Computed values

compound; symmetry; case; method; remark; smallest-magnitude principal value of the ¹³C hyperfine tensor [MHz]; ¹³C hyperfine principal value A2 (intermediate in magnitude) [MHz]; ¹³C hyperfine principal value Azz (largest in magnitude) [MHz]; core polarisation term of the ¹³C isotropic HFCC [MHz]
4H-silicon carbide; P6_3mc; Ti_Si-F_i, 4H polytype, charge 0, spin 1/2, on the quasi-cubic site of Si, about Cs symmetry, nucleus: C with 4 Si at 1.86 to 1.89 Å, 3.86 Å from the atom with the most spin, mean of 2 alike; HSE; this charge is never the stable one; 12.6; 12.8; 15.1; -0.37
C; Fd-3m; Cd on C's site, charge 0, spin 1, about C3v symmetry, nucleus: C with 4 C at 1.51 to 1.55 Å, 2.28 Å from the atom with the most spin, mean of 3 alike; HSE; -; 10.5; 10.7; 16.4; -1.71